Computed values

r2SCAN-D4/SMD//B3LYP-D4 gives the F⁻-assisted hydrolysis of the Si–Si bond in the silicon cluster model Si(SiH3)(OH)2-SiH3 in aqueous solution (3 additional explicit H₂O, etchant at 1 mol L⁻¹, associative reaction path) (remark: this method missed its lab check) a Gibbs energy of the product complex relative to the separated reactants (25 °C) of -102.2 kJ/mol.
ωB97M-V/SMD//B3LYP-D4 gives the aqueous cleavage of the Si-O bond of SiF3-OB(OH)2 (a cluster model of borosilicate glass) by OH⁻ (3 further explicit waters, etchant at 1 mol/L, associative path) (remark: this method missed its lab check) a Gibbs energy of the product complex relative to the separated reactants (25 °C) of -86.3 kJ/mol.
LC-ωPBE-D3(BJ)/SMD//B3LYP-D4 gives neutral aqueous hydrolysis of B(OH)2–OB(OH)2 (a cluster mimicking B2O3) at the B–O bond (+3 explicit H2O, pure H2O, associative) (remark: this method missed its lab check) a Gibbs energy of the product complex relative to the separated reactants (25 °C) of 2.8 kJ/mol.
PBE0-D3(BJ)/SMD//B3LYP-D4 gives the Ge(SiH3)2(OH)-GeH3/OH⁻ etch reaction (SiGe cluster model, Ge-Ge bond breaking, aqueous) (3 additional explicit H₂O, etchant at 1 mol L⁻¹, associative reaction path) (remark: this method missed its lab check) a Gibbs energy of the product complex relative to the separated reactants (25 °C) of 33.6 kJ/mol.